Computed values

We ran DFT-r2SCAN on MgO6TeZn2 (space group C2/c, #15) and found that its specific heat capacity at constant volume c_V (T = 298 K) is 0.488 J/(g K).
When barium nickel vanadate (space group R-3, #148) (temperature: 300 K) is calculated with r²SCAN+U, the single-grain lattice thermal conductivity κ_l (a axis, 100 nm grain) is 3.5 W/m·K, the b-axis κ_ph within one 100 nm crystallite is 3.5 W/m·K and the grain-interior phonon thermal conductivity parallel to c at 100 nm grain size is 1.5 W/m·K.